DFT results

r²SCAN+rVV10, against HSE06's band edges predicts that a Pd interstitial in HgIn4As4Se (space group R3m) has a donor depth below Ec of 0.04 eV and a depth ΔE of the deepest defect level from the closer of Ec and Ev of 0.04 eV.
r2SCAN predicts that VW23Rh48 (space group Pm) has a shear modulus μ of 149 GPa and a Young's modulus of elasticity of 384 GPa.
r²SCAN+rVV10 gives tetragonal hafnium dioxide a formation energy of -3.8 eV atom⁻¹. As measured, HfO2 (phase not stated) has a formation enthalpy of -1113.7 kJ/mol.
HSE06 predicts that AlSiS (space group R-3m) has a mean atomic volume of 23 Å³ per atom.
HSE06, as a correction to r²SCAN predicts that the (101) surface of Y2ScN3 (space group C2/c) has an ionization energy of the lowest-energy surface (HSE06) of 3.74 eV and an EA (HSE06) of 2.74 eV.
r2SCAN gives Fe4CoAl2 (space group R-3m) a net spin moment of 1.5 Bohr magnetons per atom.
HSEsol gives Rb8Li8Mg7RuO16 (space group Cm) a net spin moment of 0.0 Bohr magnetons per atom.
r²SCAN+rVV10 predicts that NiInSb (space group F-43m) has a mean atomic volume of 20 Å³ per atom.